Computed values

According to r2SCAN+rVV10, O2 adsorbed on bare WC(0001), ending in W (coverage 1.14 per nm², reacted: split into 2 × O (on W), 1 O-O bond opened) (remark: this method missed its lab check; other products may be lower) has an adsorption energy of the reacted state relative to the gas-phase molecule (negative if exothermic) of -9.84 eV.

According to PBEsol on HSE06 geometries, the complex formed by carbon on the silicon site and carbon on the silicon site (CSi–CSi) in 4H-carborundum (4H polytype, charge +1, spin 1/2, on the quasi-cubic site of Si and the quasi-cubic site of Si, about C1 symmetry, nucleus: Si with 4 C at 1.86 to 1.91 Å, 1.91 Å from the atom with the most spin) (remark: the isotropic part lacks core polarization) has an isotropic HFCC of ²⁹Si of 22.9 MHz and a ²⁹Si anisotropic HFCC A_aniso (A∥ = A_iso + 2A_aniso) of 1.16 MHz.

At the r2SCAN meta-GGA level, Na at the coincidence interface of Cu(111) with bcc Ta(110) (one solute atom per 0.78 nm², matched at 14:10 surface cells, rotated by 10.2°, Ta strained by 3.1% and -2.7%) (remark: this method missed its lab check; an idealized interface, with no sites tried inside the Ta; the conductor would break within itself first) shows a Rice-Wang change in cleavage work per impurity atom (negative when embrittling), impurity left on the Cu side of the cleaved interface of -2.38 eV and a change in the Griffith work of interfacial separation due to the solute (solute on the Cu fracture surface) of -0.49 J m-2.

According to PBEsol on HSE06 geometries, F on O's site next to Ti on Hf's site in HfO2 in Pca21 (charge 0, spin 1/2, on the O site with 3 Hf at a mean 2.10 Å, about C1 symmetry, nucleus: Hf with 7 O at 2.04 to 2.23 Å, 3.33 Å from the atom with the most spin) (remark: the electron may be partly the host's own) has an integrated spin magnetization in the atom's Voronoi volume of 0.007 electrons.

According to B3LYP-D4/C-PCM, the intermediate in the aqueous cleavage of the Ge-O bond of Ge(GeH3)(OH)2-OGeH3 (a cluster model of germanium's native oxide) by F⁻ (3 further explicit waters, etchant at 1 mol/L, associative path; at this point: adduct) has a r(Ge–O_leaving) of 1.907 Å, a Ge–F bond distance (new bond) of 1.979 Å and a ∠(new ligand–central atom–leaving group) of 175 °.

At the rev-vdW-DF2 level, the transition state for diffusion of S into the ferromagnetic Co(0001) surface (S coverage 2.1 nm⁻², path between the lowest-energy surface site and the lowest-energy site at 2.15–4.3 Å depth) (remark: the saddle leads to a state with a displaced host atom) shows a height h of S above the top atoms of the bare surface of 0.57 Å, a distance from the sulfur atom to its nearest cobalt neighbor of 2.12 Å, a S Bader charge of -0.69 e and a change in the slab's magnetic moment of 0.5 μB.

At the LAK on r2SCAN geometries level, a Ga atom (bonded to 4 O; to 5 O without the defect; 2.94 Å from the defect) at an O vacancy (charge +2; the missing O was bonded to 1 In and 2 Ga; nearest metals Ga at 1.7 Å, Ga at 1.8 Å, In at 2.1 Å, Ga at 2.9 Å and Ga at 3.2 Å) in amorphous In-Ga oxide (In:Ga = 1:1) (remark: such values missed their lab check; a learned potential made the glass; includes a lasting rearrangement of the glass) shows a gallium-71 quadrupolar coupling C_Q of 15.2 MHz.

According to r2SCAN+rVV10, an orthorhombic (Pca2_1) HfO2(111) ferroelectric capacitor with Ru(0001) electrodes at zero bias (6 cation planes thick, hcp Ru strained to fit the film, abrupt single-domain model, polarization counted from cubic fluorite, with 1 O removed for each outermost cation at its top interface, polarized toward the top interface, planes counted from the interface that the polarization points away from) (remark: not checked against measurements) has a DOS(EF) of cation plane 1 of 0.12 per eV per cation, a DOS(EF) of cation plane 2 of 0.0060 per eV per cation, a DOS(EF) of cation plane 3 of 0.00035 per eV per cation, a DOS(EF) of cation plane 4 of 0.00081 per eV per cation, a DOS(EF) of cation plane 5 of 0.017 per eV per cation and a DOS(EF) of cation plane 6 of 0.28 per eV per cation.